First-principles data

When Ni_Al in MoSi2-type Cr2Al (11.1% Ni) is calculated with r2SCAN meta-GGA, the near-Fermi-level density of states (DOS, window half-width ≈ 0.4 eV) is 0.773 states/eV per atom.

When V3C2 in Cmcm is calculated with MVS, the near-Fermi-level density of states (DOS, window half-width ≈ 0.4 eV) is 0.472 states/eV per atom.

When Mg_Si in trigonal TiSi2 in P3_212 (1 in 18) is calculated with DFT (PBEsol), the near-Fermi-level density of states (DOS, window half-width ≈ 0.4 eV) is 0.499 states/eV per atom.

We ran optPBE-vdW on Zn_Au in orthorhombic Ba2AuCu in Pmc2_1 (1 in 8) and found that its near-Fermi-level density of states (DOS, window half-width ≈ 0.4 eV) is 0.687 states/eV per atom.

We ran DFT (PBEsol) on orthorhombic CdPt2Ga in Fmmm and found that its near-Fermi-level density of states (DOS, window half-width ≈ 0.4 eV) is 0.291 states/eV per atom.

When neutral B_i in trigonal Ba3Cu4P4 in P-3m1 (33-atom cell) is calculated with SOGGA, the near-Fermi-level density of states (DOS, window half-width ≈ 0.4 eV) is 0.324 states/eV per atom.

When a neutral Zn-on-Bi antisite in Ti6ZnBi in Pm-3 (32-atom cell) is calculated with DFT (PBEsol), the near-Fermi-level density of states (DOS, window half-width ≈ 0.4 eV) is 1.351 states/eV per atom.

We ran BLYP on orthorhombic Rh5Cu2 in Immm and found that its near-Fermi-level density of states (DOS, window half-width ≈ 0.4 eV) is 1.294 states/eV per atom.

We ran MS-B86bl on Hf_Ca in monoclinic Ca2YAu2AgIn3 in Cm (1 in 6) and found that its near-Fermi-level density of states (DOS, window half-width ≈ 0.4 eV) is 0.448 states/eV per atom.

When triclinic Fe2Co5PtNi4 in P-1 is calculated with r2SCAN meta-GGA, the near-Fermi-level density of states (DOS, window half-width ≈ 0.4 eV) is 0.839 states/eV per atom, the spin polarization near E_F is -66.85 %, the largest local spin magnetic moment μ_spin is 3.079 Bohr magnetons and the excess enthalpy over a mechanical mixture of P-1 FePt3Ni2 and P-1 FeCo3Ni2 is 0.094 meV per atom.

When neutral Vac_Sr in hexagonal Sr3IrN3 in P6_3/m (28-atom cell) is calculated with HSE06 hybrid DFT, the near-Fermi-level density of states (DOS, window half-width ≈ 0.4 eV) is 0.397 states/eV per atom.

When CuAg2Ni3O6 in C2/m is calculated with r2SCAN meta-GGA, the near-Fermi-level density of states (DOS, window half-width ≈ 0.4 eV) is 0.335 states/eV per atom, the spin polarization near E_F is 96.47 %, the largest local spin magnetic moment μ_spin is 1.005 Bohr magnetons and the excess enthalpy over a mechanical mixture of R-3m CuNiO2 and R-3m AgNiO2 is 6.389 meV per atom.

When tetragonal CrAu8 in I4/mmm is calculated with r2SCAN meta-GGA, the near-Fermi-level density of states (DOS, window half-width ≈ 0.4 eV) is 0.318 states/eV per atom, the spin polarization near E_F is 0.22 % and the largest local spin magnetic moment μ_spin is 3.987 Bohr magnetons.

When neutral Vac_Al (site 1 of 4) in trigonal Al in P31m (54-atom cell) is calculated with DFT (PBEsol), the near-Fermi-level density of states (DOS, window half-width ≈ 0.4 eV) is 0.445 states/eV per atom.

We ran SG4 on Au_Cu in hexagonal MgCu2In in P6_3/mmc (1 in 12) and found that its near-Fermi-level density of states (DOS, window half-width ≈ 0.4 eV) is 0.283 states/eV per atom.

When neutral Pt_Al (site 2 of 2) in tetragonal TaPt12Al3 in P4/mmm (32-atom cell) is calculated with MS1, the near-Fermi-level density of states (DOS, window half-width ≈ 0.4 eV) is 0.555 states/eV per atom.